Compound & Symmetry & Case & Functional & Remark & Result & measured \\
\hline
CuFeOSe & P3m1 & Cl substituting for Se, 25% Cl & PBE & not the ground state & lattice parameter a 3.450 Å; unit-cell parameter c 6.063 Å; average distance from the dopant site to its 4 nearest neighbors 2.560 Å; relative change in volume per atom -0.721 % & - \\
CdInAlO₄ & R3m, #160 & - & PBE & - & lattice parameter a 3.362 Å; unit-cell parameter c 27.27 Å; ρ_calc 5.940 g/cm3; mean NN distance 2.018 Å; minimum distance between any two atoms 1.857 Å & - \\
cadmium indium selenide (CdIn₂Se₄) & P4̄2m, #111 & - & PBE & - & lattice parameter a 5.891 Å; unit-cell parameter c 6.084 Å & a = 5.823 Å (298 K, a = c) \\
HfNbCrN₃ & P3m1, #156 & S atom occupying a N lattice site (next to 3 Hf and 3 Nb), site fraction 1/12 & PBE & doubtful: the cells may differ in a second way, such as a distortion that only some of them made, so their differences needn't come from the stated change & lattice parameter a 3.168 Å; unit-cell parameter c 7.551 Å; average distance from the dopant site to its 6 nearest neighbors 2.463 Å; relative change in volume per atom 3.162 % & - \\
cubic indium(III) nitride & - & As atom occupying a N lattice site, site fraction 1/16 & PBE & - & lattice parameter a 5.117 Å; average distance from the dopant site to its 4 nearest neighbors 2.532 Å; relative change in volume per atom 3.929 % & - \\
Sc₂Ge₂Te₅ & P3̄m1, #164 & - & rev-vdW-DF2 & - & lattice parameter a 4.170 Å; unit-cell parameter c 17.07 Å & - \\
NbSiC2 & P3m1 & As substituting for C (site 2 of 6), 1 in 18 & PBEsol & - & lattice parameter a 3.204 Å; unit-cell parameter c 16.83 Å; average distance from the dopant site to its 4 nearest neighbors 2.457 Å; relative change in volume per atom 2.659 % & - \\
ZrMoN₂ & P3m1, #156 & Hf atom occupying a Zr lattice site, site fraction 1/9 & PBEsol & - & lattice parameter a 2.979 Å; unit-cell parameter c 5.568 Å; average distance from the dopant site to its 6 nearest neighbors 2.261 Å; relative change in volume per atom -0.171 % & - \\
ordered Ge₀.₁₈₇₅Si₀.₈₁₂₅ & Pm, #6 & - & PBE & - & lattice parameter a 6.765 Å; cell length b 3.909 Å; unit-cell parameter c 12.95 Å & - \\
Mg₂ZnCd₃O₆ & Cm, #8 & Ni atom occupying a Cd lattice site (site 2 of 3), site fraction 1/6 & r2SCAN & - & lattice parameter a 17.60 Å; cell length b 3.349 Å; unit-cell parameter c 5.777 Å; average distance from the dopant site to its 4 nearest neighbors 1.963 Å; relative change in volume per atom -3.129 % & - \\
CeLaRu4 & F-43m & Y substituting for Ce, 1 in 4 & PBEsol & - & lattice parameter a 7.526 Å; average distance from the dopant site to its 16 nearest neighbors 3.145 Å; relative change in volume per atom 0.030 % & - \\
MgZn2O3 & Cm & - & PBEsol & - & lattice parameter a 11.78 Å; cell length b 3.259 Å; unit-cell parameter c 7.643 Å; interaxial angle β in the conventional cell 104.1 degrees & - \\
Al₆P₄SbAs & Cm, #8 & - & PBEsol & - & lattice parameter a 6.876 Å; cell length b 11.91 Å; unit-cell parameter c 6.875 Å; ρ_calc 3.017 g/cm3; mean NN distance 2.397 Å; interaxial angle β in the conventional cell 109.4 degrees & - \\
Rb2Zn3GeAs4 & C222 & S substituting for As, 25% S & PBEsol & - & lattice parameter a 5.880 Å; cell length b 14.05 Å; unit-cell parameter c 5.877 Å; average distance from the dopant site to its 4 nearest neighbors 2.502 Å; relative change in volume per atom 0.298 % & - \\
WMoSe4 & C2/m & - & r2SCAN+rVV10 & - & lattice parameter a 26.88 Å; cell length b 3.308 Å; unit-cell parameter c 5.731 Å & - \\
AuCuIn₂ & P3̄m1, #164 & - & PBEsol & - & lattice parameter a 4.202 Å; unit-cell parameter c 5.214 Å; ρ_calc 10.21 g/cm3; mean NN distance 2.653 Å; minimum distance between any two atoms 2.607 Å & - \\